Simulation summary

## CoC4 (space group #164)
r2SCAN+rVV10 results
volume: 9 Å³/atom

## La2Rh3C2 (space group #10)
r2SCAN results
volume: 18 Å³/atom

## Sc2PtAl (space group #123), (101) surface
r2SCAN results
remark: perhaps lowered by a distortion
surface energy: 1.5 J/m2

## K3SrF5 (space group #129)
r2SCAN results
volume: 18 Å³/atom

## ScRhCu2 (space group #131)
r2SCAN results
net moment: 0.0 μB/atom

## ordered Sn0.6Ge0.4 (space group #166)
r2SCAN results
volume: 30 Å³/atom

## Ti2CuBe3 (space group #194), (11-22) surface
r2SCAN results
surface energy: 2.4 J/m2

## KMnF6 (space group #148)
r2SCAN results
volume: 14 Å³/atom

## ZnInAsTe (space group R3m), (11-20) surface
r2SCAN+rVV10 results
surface energy: 0.6 J/m2

## HfMoRu (space group #10)
r2SCAN results
net moment: 0.0 μB/atom

## antifluorite Rb2Te (space group Fm-3m)
AFQMC on the volume (with the RPA's size correction) results
volume by AFQMC: 50.47 Å³ per atom
correction by AFQMC to the volume: -0.5 %
bulk modulus by AFQMC: 16 GPa

## wurtzite-derived zinc silicon nitride, (120) surface
r2SCAN results
surface energy: 2.2 J/m2

## TiMoPt2 (space group #129)
r2SCAN results
energy of formation: -0.6 eV/atom

## MgWMo2Se6 (space group #2)
r2SCAN+rVV10 results
volume: 22 Å³/atom

## Li3CaCuTe3 (space group R3m), (11-20) surface
r2SCAN+rVV10 results
surface energy: 0.5 J/m2

## WSi2O7 (space group P21)
r2SCAN+rVV10 results
net moment: 0.0 μB/atom